formula	space group	system	theory	remark	result
a shorted capacitor of tetragonal (P4mm) KNbO3 (001) between Ag(001) electrodes	-	16 cation planes thick, ending in NbO2 below and KO above, fcc Ag strained to fit the film, abrupt single-domain model, polarized toward the top interface, reached by spontaneous reversal from the opposite polarity	RPBE on r2SCAN+rVV10 geometries	the same calculation in HSE06 missed its lab check; sensitive to the k-mesh; carriers spilled into the film in r2SCAN+rVV10, so barriers and fields reflect a pinned band edge, not the interface	electron barrier (interface that the polarization points away from) -0.58 eV; electron barrier (interface that the polarization points toward) 0.51 eV; hole barrier (interface that the polarization points away from) 2.23 eV; hole barrier (interface that the polarization points toward) 1.14 eV
Si–Si cleavage step in silicon wet etching by aqueous HF2⁻ with NH4⁺ (cluster model Si(SiH3)(OH)2-SiH3)	-	1 M pre-complexed etchant, +3 explicit H2O, associative route	ωB97M-V/C-PCM//B3LYP-D4	this method missed its lab check	Gibbs energy of the reactant complex relative to the separated reactants (25 °C) 10.4 kJ/mol; Gibbs energy of the first transition state relative to the separated reactants (Si-F forms, 25 °C) 51.1 kJ/mol; Gibbs energy of the intermediate relative to the separated reactants (adduct, 25 °C) 34.6 kJ/mol; Gibbs energy of the second transition state relative to the separated reactants (Si-Si breaks and H transfer, 25 °C) 53.1 kJ/mol; Gibbs energy of the product complex relative to the separated reactants (25 °C) -109.4 kJ/mol
amorphous ternary oxide containing indium and zinc in a mole ratio of 1 to 5	-	Zn atom (bonded to 4 O at 1.94 to 2.04 Å), no defects, quench #2	DFT (r2SCAN)	such values missed their lab check; a learned potential made the glass	quadrupole coupling C_Q of ⁶⁷Zn -17.2 MHz; field-gradient asymmetry η 0.89
gas-phase reaction ZrCl3(StBu) → ZrCl3 + StBu	-	-	CCSD(T)//PBE0-D3(BJ)	not checked against measurements	bond dissociation enthalpy at 298 K 353.1 kJ/mol
the gas-phase dissociative ionization e⁻ + ZrMeF3 → ZrF3⁺ + CH3 + 2 e⁻	-	-	CCSD(T)//ωB97X-D3(BJ)	not checked against measurements	thermochemical threshold energy at 0 K 11.08 eV
free pair of neutral helium and iron atoms	-	lowest-lying state found, measured from the free-atom dissociation limit	scalar-relativistic CCSD(T)	not checked against measurements	interaction energy (0.05 Å apart) 10377.1 eV; interaction energy (0.07 Å apart) 6554.9 eV; interaction energy (0.1 Å apart) 3871.7 eV; interaction energy (0.125 Å apart) 2727.3 eV; interaction energy (0.15 Å apart) 2018.3 eV; interaction energy (0.2 Å apart) 1199.9 eV
the gas-phase reaction HfCp2Cl2 + SiF(OH)(OSiH3)2 → Hf(OSiF(OSiH3)2)Cp2Cl + HCl	-	second reactant: a molecular model of a silanol beside a fluoride; surface modeled: silica	ωB97M-V//ωB97X-D3(BJ)	not checked against measurements	activation enthalpy at 298 K (from separated reactants, singlet path) -6.0 kJ/mol
La/F co-substituted anatase TiO2 with 2 La on the Ti sublattice and 2 F on the O sublattice per 8 f.u.	-	stress-free P-1 cell, most stable atomic arrangement found	r2SCAN+rVV10	not checked against measurements; the anatase cell is partly reconstructed	mean bond length of Ti 1.906 Å; effective coordination number of Ti 5.3; mean bond length of La 2.442 Å; effective coordination number of La 6.8
Co	P63/mmc	cleavage through a sheet of Ga on Co sites in the (0001) plane, 4.78 Ga per nm² or 1 per 4 primitive cells of the plane, neutral cell, cut between atomic planes 1.98 Å apart	r2SCAN+rVV10 on rescaled PBEsol geometries	the same calculation in PBEsol missed its lab check	change in the relaxed work of separation per Ga atom (its segregation energy from the crystal to the new surface, negative if it embrittles) -0.99 eV; relative change in the relaxed work of separation (from the pure crystal's) -14.7 %
N dangling bond (backed by two Si) near the interface of SiO2 on Si3N4 (model 2)	-	5.1 angstroms inside the Si3N4 (amorphous) from interface 1	TASK	one site in one model; the same calculation in HSE06 missed its lab check	effective correlation energy U (charge 0) 0.96 eV
a-InGaZnO (In:Ga:Zn = 10:1:1)	-	O atom (bonded to 3 In; 3.32 Å from the defect) at an O vacancy holding one H (charge -1; as H on metal; the missing O was bonded to 4 In; nearest metals In at 1.7 Å, In at 1.9 Å, In at 2.2 Å, In at 3.1 Å and In at 3.7 Å)	LAK on r2SCAN geometries	such values missed their lab check; a learned potential made the glass; it may ionize in a larger cell; metals trap two of the electrons, and in HSE06 such forms are almost never as stable as charge +1	quadrupole coupling C_Q of ¹⁷O 4.56 MHz
the reaction CH3C(O)CC(CH2)O* + O* → CH3C(O)CC(CH)O* + OH* on Mo(110)	-	-	rev-vdW-DF2	not checked against measurements	reaction energy (each species adsorbed separately) 0.91 eV
P63mc phase of ZnO incorporating 1.2×10²¹ Zr atoms per cm³ in place of 2.78% of its Zn atoms	-	periodic dopants in charge state q = 0, undoped lattice parameters from r2SCAN, w/o SOC	LAK on r2SCAN geometries	not checked against measurements	number of free electrons per dopant 2
reaction ring-C6* → chain-C6* on Si-terminated tetragonal WSi2(112)	-	chain-C6: a chain of bare carbon atoms, ring-C6: a ring of bare carbon atoms	rev-vdW-DF2	not checked against measurements; the surface itself rearranges; a pose that displaces a surface atom is lower	reaction energy (each species adsorbed separately) -1.83 eV
Si(111) with one H bonded to every outermost Si atom	-	etch step (*Si)SiBr3 + HF(g) + H2O(g) → *SiH + H2O(g) + SiBr3F(g) (HF breaking the last Si-Si back bond, with H2O as the proton's relay), 1.15 nm² slab cell	RPBE//r2SCAN+rVV10	not checked against measurements	co-adsorption energy of both molecules before reaction (negative if bound) -0.30 eV; reaction energy (from the separated reactants to the separated products) -1.45 eV; reaction energy (from the separated reactants to the adsorbed products, before desorption) -1.25 eV; desorption energy of both gaseous products -0.20 eV
substitutional F on the S site in freestanding 1T-ZrS2 monolayer	-	-	r2SCAN+rVV10	depends on the cell's size; not checked against measurements	formation energy when neutral (from F2 gas and α-S) -2.29 eV
the gas-phase dissociative electron attachment e⁻ + P(SH) → P⁻ + SH	-	-	CCSD(T)//ωB97X-D3(BJ)	not checked against measurements; a ground state's spin is unsure	thermochemical threshold energy at 0 K 1.91 eV
wurtzite AlN with 8.33% Ca and 8.33% Zr on the cation sublattice	-	(0001) film, -2% biaxial strain, one Al40Ca4Zr4N48 SQS, single-domain	DFT (r2SCAN)	not checked against measurements	elastic constant C11 351 GPa; elastic constant C12 156 GPa; elastic constant C13 120 GPa; elastic constant C33 335 GPa; elastic constant C44 89 GPa
scission of surface-bound SiH3OH into surface-bound SiH3 and OH on Ru(10-15)	-	-	harmonic transition-state theory on RPBE//rev-vdW-DF2	it probably has a faster way to split; only an estimate, as no saddle converged; a reactant or product has no intact minimum	log10 of the backward rate constant in s⁻¹ (300 °C, per site at unit coverages) 2.0
cubic IrAl	Pm-3m	freestanding 0.85-nm-thick (110)-oriented thin film, [1-10] transport, 4 ML slab, 300 K	PBEsol on rescaled r2SCAN geometries	not checked against measurements	ballistic conductance per width 6.45 G₀/nm; ballistic conductance per cross-sectional area 0.591 ×10¹⁵ S/m²; ratio to the bulk's ballistic conductance per area 1.84; ratio to the bulk's conductivity (at the same constant relaxation time) 1.45
isolated Li atom dissolved interstitially in a-C:H (H atomic fraction 36%)	-	charge 0 e, most stable site in each amorphous cell, cell-averaged	DFT (r2SCAN)	the glass is a bond-switching model; charge or spin leaves the guest in some cells	Bader charge of Li 0.88 e; net spin moment 1 μB
the reaction Ti(CH3)Cl3* + AlI2* → Ti(CH3)Cl2* + AlClI2* on Al-terminated γ-TiAl(110)	-	-	harmonic transition-state theory on r2SCAN+rVV10//rev-vdW-DF2	the same calculation in rev-vdW-DF2 missed its lab check on barriers; the energy of spin polarization is rev-vdW-DF2's; the slab's lower magnetic state isn't used	log10 of the forward rate constant in s⁻¹ (200 °C, per site at unit coverages) 7.7; log10 of the forward rate constant in s⁻¹ (300 °C, per site at unit coverages) 8.7; log10 of the forward rate constant in s⁻¹ (400 °C, per site at unit coverages) 9.3; log10 of the backward rate constant in s⁻¹ (300 °C, per site at unit coverages) 12.0
amorphous ternary oxide containing indium and zinc in a mole ratio of 1 to 1	-	O atom (neighbours Zn at 1.93 Å (which has 4 O), Zn at 1.94 Å (4 O), Zn at 1.97 Å (4 O)), defect-free quenched configuration #1, spectral broadening 1 eV, measured ZnO peak used as the energy calibration standard	LAK with a full core hole on r2SCAN geometries	such values missed their lab check; a learned potential made the glass	onset of the O K-edge absorption (where the cross-section reaches 0.25 Mb) 531.49 eV; centroid of the O K-edge absorption (over 528 to 548 eV) 538.39 eV; peak energy of the O K-edge absorption (1st of 2 peaks) 533.1 eV; peak energy of the O K-edge absorption (2nd of 2 peaks) 542.3 eV
amorphous InGaZnO4 of low density (4.75 g/cm³)	-	O atom (bonded to 1 Ga and 2 Zn; 3.85 Å from the defect) at an O vacancy (charge +2; the missing O was bonded to 1 Ga and 2 Zn; nearest metals Ga at 2.5 Å, Zn at 2.8 Å, Zn at 2.9 Å, In at 3.0 Å and Ga at 3.7 Å)	HSE06 on r2SCAN geometries	such values missed their lab check; a learned potential made the glass	quadrupole coupling C_Q of ¹⁷O 4.62 MHz
BH(ads) → B(ads) + H(ads) on Rh(111) at 13.9 nm⁻² F precoverage	-	slab cell with a surface area of 1.01 nm²	RPBE//rev-vdW-DF2	an adsorbed state may be short-lived; only an estimate, as no saddle converged	activation barrier from the adsorbed reactant 2.21 eV
a-C:H (36 at.% H, C96H54)	-	one Ar atom, deepest energy well in a single cell, centered 2.88 Å from the closest atom of the undisturbed matrix, with a closest contact of 2.89 Å between Ar and H	rev-vdW-DF2 on r2SCAN+rVV10 geometries	not checked against measurements; the glass is a bond-switching model	solution energy (from the free gas, negative if bound) -0.31 eV
a-InGaZnO (In:Ga:Zn = 2:3:1)	-	O atom (bonded to 1 In, 2 Ga and 1 Zn; 3.17 Å from the defect) at interstitial H (charge -1; as a hydroxyl; nearest metals Zn at 2.5 Å, Ga at 2.5 Å, Ga at 2.6 Å, Ga at 2.8 Å and Ga at 3.2 Å)	DFT (r2SCAN)	such values missed their lab check; a learned potential made the glass; metals trap two of the electrons, and in HSE06 such forms are almost never as stable as charge +1	quadrupole coupling C_Q of ¹⁷O -3.68 MHz; field-gradient asymmetry η 0.38
CaHfO3 perovskite	-	(001) thin film at a biaxial misfit strain of 0%, Pnma symmetry	r2SCAN+rVV10	not checked against measurements; functionals give different space groups	theoretical band gap 5.05 eV
formation of adsorbed Cp and SiH from adsorbed cyclo[CH(SiH)CHCHCHCH] on silicon-terminated hexagonal MoSi2(10-11)	-	-	harmonic transition-state theory on RPBE//rev-vdW-DF2	-	log10 of the forward rate constant in s⁻¹ (200 °C) 5.3; log10 of the forward rate constant in s⁻¹ (300 °C) 6.8; log10 of the forward rate constant in s⁻¹ (400 °C) 7.8; log10 of the backward rate constant in s⁻¹ (300 °C, per site at unit coverages) 6.6
gas-phase reaction [LuEt3]2 → 2 LuEt3	-	-	ωB97M(2)//PBE0-D3(BJ)	not checked against measurements	dissociation enthalpy at 298 K 227.2 kJ/mol
initially unpassivated, dimerized diamond (100) in the symmetric (2×1) structure, after adsorbing 11.9 hydrogen atoms per nm²	-	reaction H(g) → H(surface), 1.01 nm² slab cell	RPBE//r2SCAN+rVV10	r2SCAN+rVV10 missed its lab check on metals; r2SCAN+rVV10's magnetism here may be an artefact	mean reaction energy (from zero up to this coverage) -4.10 eV
amorphous In-Ga-Zn oxide (In:Ga:Zn = 1:3:2)	-	O atom (bonded to 1 Ga and 2 Zn; 2.99 Å from the defect) at an O vacancy holding one H (charge +1; as H on metal; the missing O was bonded to 2 Ga and 1 Zn; nearest metals Ga at 1.9 Å, Zn at 1.9 Å, Ga at 2.4 Å, Ga at 3.7 Å and Zn at 3.9 Å)	HSE06 on r2SCAN geometries	such values missed their lab check; a learned potential made the glass; the sign means little, as η is near 1	quadrupole coupling C_Q of ¹⁷O 4.15 MHz